Simulation summary

Within r2SCAN, SrPdAu4In (I-4m2) is found to have an absolute value of the nuclear quadrupole coupling constant of gold of 242 MHz and a highest zero-field quadrupole resonance frequency of the Au nuclei of 130 MHz.
Within r2SCAN+U shifted to the HSE06 gap, CeHf2MoO8 (Cmmm) is found to have a direct contribution to the absorption coefficient at 589 nm of 17 per μm.
B2 O4 Yb1 (Pbcn) (calculated at 300 K) was studied in r2SCAN, where its median phonon lifetime (heat-carrying modes, κ_max direction) equals 0.93 ps.
Within r2SCAN+rVV10 shifted to the HSE06 gap, Br4 Cs2 I2 Pd1 (I4/mmm) is found to have a direct contribution to the absorption coefficient at 589 nm of 34 per μm.
Cu1 In1 O5 P1 (Pnma) (calculated at 300 K) was studied in r2SCAN, where its c-axis phonon thermal conductivity k_ph equals 4.0 W/(m K).
Nb4AuC2 (Cmcm) was studied in r2SCAN, where its EFG V_zz (Au) equals 14.8 ×10²¹ V/m², its Au-site field-gradient asymmetry parameter equals 0.33, its absolute value of the nuclear quadrupole coupling constant of gold equals 196 MHz, its highest zero-field quadrupole resonance frequency of the Au nuclei equals 99.7 MHz, its EFG V_zz (C) equals -0.16 ×10²¹ V/m² and its C-site field-gradient asymmetry parameter equals 0.97.
Au2 Ga13 (P1̄) was studied in r2SCAN, where its EFG V_zz (Au) equals 13.9 ×10²¹ V/m², its Au-site field-gradient asymmetry parameter equals 0.38, its absolute value of the nuclear quadrupole coupling constant of gold equals 185 MHz and its highest zero-field quadrupole resonance frequency of the Au nuclei equals 94.4 MHz.
The point defect Sb_{Al} in ordered AlSb₀.₅As₀.₅ (P4̄m2) was studied in DD-RSH-CAM, where its E_ZPL (electron capture, initial charge +2) equals 0.82 eV and its free-to-bound emission peak (radiative electron capture, initial q = +2) equals 0.60 eV.
Within r2SCAN+rVV10 with HSE06 band edges, the point defect Cl_{O} in C₂H₁₀As₂N₂O₄ (C2/c) (8f site at (0.2, 0.1, 0.2), in equilibrium with the host's decomposition products) is found to have a charge-state +1 formation energy (E_F at the VB maximum) of -0.04 eV.
Pb on Bi's site in Bi2O2(SeO4) (Ccce) (in equilibrium with the phases into which the crystal would decompose) was studied in r2SCAN with HSE06 band edges (remark: further charges may be stable), where its defect formation energy with E_F halfway between the VBM and CBM equals 0.50 eV.
Within r2SCAN, Co1 Pd3 Pt4 (I4/mmm) is found to have a Co 3d partial density of states at the Fermi level per eV per Co atom of 0.69, a Pd 4d partial density of states at the Fermi level per eV per Pd atom of 0.74 and a Pt 5d partial density of states at the Fermi level per eV per Pt atom of 0.89.
Within r2SCAN+rVV10 with HSE06 band edges, the K₂PtCl₄ (100)/BiSe₂ (101̄) heterojunction is found to have a hole barrier from K₂PtCl₄ into BiSe₂ of -0.70 eV and an electron barrier from BiSe₂ into K₂PtCl₄ of 1.67 eV.
Within HSE06+SOC, negative charge carriers (e⁻) in zirconium monobromide (ZrBr) (R3̄m) is found to have a 600 K Seebeck coefficient when doped to 1e+19 carriers per cubic centimeter of 5 μV/K.
Within r2SCAN+SOC, hole-type charge carriers in In1 Sb2 Se1 (C2/m) (remark: The undoped crystal's own electrons and holes change the coefficient by 10 μV/K or more up to 10¹⁹ per cm³ at 300 K, up to 10²⁰ at 600 K and up to 10²⁰ at 900 K, and the second set's often at heavier doping and lower temperature too. Those values hang on the overlap, and on giving electrons and holes the same relaxation time. r2SCAN can close a real gap. HSE06 gives these bands a gap of 0.17 eV) is found to have a 900 K Seebeck coefficient when doped to 1e+18 carriers per cubic centimeter of 16 μV/K.
C1 Fe1 Mn2 (P2₁/c) was studied in r2SCAN+SOC, where its μ_orb of Fe (spins ∥ [1 0 −0.31]) equals 0.041 μB.
Co3 Fe1 Mg1 O8 (C2/m) was studied in r2SCAN+U, where its electron density-of-states effective mass equals 13 m0, its effective density of states at the conduction band edge at room temperature equals 1.1e+21 cm^-3, its spacing of the two lowest conduction bands in the spin channel of the CBM equals 0.00 eV, its effective mass (holes) equals 2.5 m0, its m_dh* equals 4.5 m0 and its N_V (300 K) equals 2.4e+20 cm^-3.